First-principles data

compound, space group, functional, remark, min. optical phonon freq. at Γ (imag. as negative) [cm^-1]
Al3Cu2PtZr3, P-62m, EAM (force field), doubtful: it relaxed to a cell whose proportions differ from the given one's by over 8%, 62.52
ZnCs4As2, R-3m, PET-OMat-S (machine-learned potential), -, 16.58
Ni5V, Cmmm, PET-OMat-S (machine-learned potential), -, 174.4
ZnNiHf2N, P4/nmm, MACE-MPA-0 (machine-learned potential), -, 66.65
AlAg6, I4/mmm, DFT (PBEsol), -, 53.35
Ga2Al3N5, C2/m, PET-OMat-S (machine-learned potential), -, 195.5
Bi3SbTe6, P21/m, DFT (r2SCAN), -, 14.03
GaTaOCl4, C2, rVV10, -, 14.88
SrMg2Rh2, P4/mbm, PET-MAD-S 1.6 (machine-learned potential), -, -34.91
Sn6Cu3AuCo2, P312, PET-OMat-S (machine-learned potential), -, 57.97
ZnHgSeTe, P3m1, SevenNet-0 (machine-learned potential), -, 19.90
Au2Ag3Cu2, Cmmm, PET-OMAD-S (machine-learned potential), -, 40.50
CuSr2Ge2, C2/m, DFT (PBEsol), -, 53.21
Rh2Ca2Sb, C2/c, PET-OMat-S (machine-learned potential), -, 79.97
ZnCu2Au, Pmm2, MACE-MPA-0 (machine-learned potential), -, 83.30
AlIr2TaSr, I-4m2, DFT (PBEsol), -, 116.7
VTi2HfO8, Immm, SevenNet-l3i5 (machine-learned potential), -, -104.1
In3Ga2PSb4, Imm2, DFT (PBEsol), -, 30.71
NiGeO3, R-3, PET-OMat-S (machine-learned potential), -, 165.2
Ga6Te3SeS2, Cm, PET-OMat-S+D3(BJ) (machine-learned potential), -, 41.23
Ga2InAs2Sb, Imm2, PET-MAD-S 1.6 (machine-learned potential), -, 54.78
Ag3La5, P4/mmm, DFT (PBEsol), -, 33.72
Zn2Ni4La, I4/mmm, MACE-MPA-0 (machine-learned potential), -, 68.71
AlIn4P4Sb, Imm2, DFT (PBEsol), -, 34.58